First-principles data

With DFT (r2SCAN), we obtain for Be2Co3Ti (No. 164) a crystal density of 6.75 g/cm^3, an energy above the convex hull of competing phases of 43 meV per atom, an atomisation energy per atom of 4.66 eV atom⁻¹ and a total density of states (TDOS) at E_F of 0.36 per eV per atom.

Calculations on CsFe2KO4 (No. 17) with DFT (r2SCAN) yield a crystal density of 4.23 g/cm^3, an energy above the convex hull of competing phases of 7 meV per atom and an atomisation energy per atom of 4.56 eV atom⁻¹.

With rev-vdW-DF2, we obtain for Pb3S2I2 (C2/m) a crystal density of 6.89 g/cm^3 and an energy above the convex hull of competing phases of 9 meV per atom.

With DFT (r2SCAN), we obtain for P4Si3 (No. 121) (treated as non-magnetic) a crystal density of 2.59 g/cm^3 and an atomisation energy per atom of 4.09 eV atom⁻¹.

Calculations on S2VZn (No. 166) with DFT (r2SCAN) yield a crystal density of 4.62 g/cm^3 and an atomisation energy per atom of 3.95 eV atom⁻¹.

Calculations on LiMgO4P (No. 146) with DFT (r2SCAN) yield a crystal density of 2.55 g/cm^3, an energy above the convex hull of competing phases of 36 meV per atom and an atomisation energy per atom of 5.31 eV atom⁻¹.

Calculations on AlO3Sc perovskite with DFT (r2SCAN) yield a crystal density of 4.29 g/cm^3, an energy above the convex hull of competing phases of 14 meV per atom and an atomisation energy per atom of 6.80 eV atom⁻¹. When it is measured, the density is 4.28 g/cm³ (perovskite).

With r²SCAN+rVV10, we obtain for NTe2Th (No. 63) a crystal density of 7.95 g/cm^3, an energy above the convex hull of competing phases of 90 meV per atom, an atomisation energy per atom of 5.27 eV atom⁻¹ and a total density of states (TDOS) at E_F of 0.21 per eV per atom.

Calculations on AgCoF5 (No. 12) with r²SCAN+U yield a crystal density of 4.38 g/cm^3 and an energy above the convex hull of competing phases of 8 meV per atom.

With r²SCAN+rVV10, we obtain for KYTiS4 (Pmma) a crystal density of 2.73 g/cm^3, an energy above the convex hull of competing phases of 68 meV per atom and an atomisation energy per atom of 5.05 eV atom⁻¹.

Calculations on Hf2Mn3Si (No. 194) with DFT (r2SCAN) yield a crystal density of 10.11 g/cm^3, an energy above the convex hull of competing phases of 49 meV per atom, an atomisation energy per atom of 4.92 eV atom⁻¹ and a total density of states (TDOS) at E_F of 0.66 per eV per atom.

Calculations on Cs2O3TeW (No. 36) with r²SCAN+rVV10 yield a crystal density of 4.94 g/cm^3, an energy above the convex hull of competing phases of 40 meV per atom and an atomisation energy per atom of 4.95 eV atom⁻¹.